Calculated properties

Pb2GeZnTe4 (Cmmm) by DFT-HSE06 -> average DOS within approximately ±0.2 eV of the Fermi level 0.038 states/eV per atom
SrPd5Ge2 (Immm), P = 3 GPa by TASK -> average DOS within approximately ±0.2 eV of the Fermi level 0.371 states/eV per atom